DFT results

Calculations on CaIF in P4/nmm with DFT (r2SCAN) yield a shear modulus of 14 GPa and a modulus of elasticity in tension of 33 GPa.
With DFT (r2SCAN), we obtain for AlCrSbO6 in P42nm a shear modulus of 112 GPa and a modulus of elasticity in tension of 291 GPa.
With r2SCAN+rVV10, we obtain for Zn5TeSe4 in I-4 a shear modulus of 29 GPa and a modulus of elasticity in tension of 75 GPa.
Calculations on RbSrBr3 in Cmcm with DFT (r2SCAN) yield a shear modulus of 8 GPa and a modulus of elasticity in tension of 20 GPa.
Calculations on CdGa2GeN4 in I-42m with DFT (r2SCAN) yield a shear modulus of 91 GPa and a modulus of elasticity in tension of 234 GPa.
Calculations on OsAsTe in P21/c with DFT (r2SCAN) yield a shear modulus of 99 GPa and a modulus of elasticity in tension of 242 GPa.
Calculations on Y2Pt2In in P4/mbm with DFT (r2SCAN) yield a shear modulus of 37 GPa and a modulus of elasticity in tension of 100 GPa.
With DFT (r2SCAN), we obtain for Fe5Ir3 in Cmmm a shear modulus of 114 GPa and a modulus of elasticity in tension of 295 GPa.
Calculations on antifluorite Rb2Se in Fm-3m with DFT (r2SCAN) yield a shear modulus of 7 GPa and a modulus of elasticity in tension of 17 GPa.
Calculations on V6GeSi in Pm-3 with DFT (r2SCAN) yield a shear modulus of 84 GPa and a modulus of elasticity in tension of 222 GPa.
With r2SCAN+rVV10, we obtain for LiMnO4·3H2O in P63mc a shear modulus of 17 GPa and a modulus of elasticity in tension of 43 GPa.
Calculations on spinel ZnSc2O4 with DFT (r2SCAN) yield a shear modulus of 80 GPa and a modulus of elasticity in tension of 207 GPa.